Simulation summary

Task: estimate the DFT (r2SCAN) result for NaScTe2 (space group R-3m, No. 166).
Answer: net magnetization 0.00 μ_B/atom

Task: estimate the r²SCAN+rVV10 result for Na2MgF4 (space group I4/mmm).
Answer: calculated band-gap energy 6.83 eV

Task: estimate the DFT (r2SCAN) result for the (111) surface of FePt2Cu (space group P4/mmm).
Answer: E_vac − EF 5.14 eV

Measurements on AgInS2 (orthorhombic) find a band gap of 1.98 eV (bulk value).
Q: What does hybrid DFT (HSE06) give for silver indium sulfide (space group P21/m, No. 11)?
A: The calculated band-gap energy is 1.96 eV.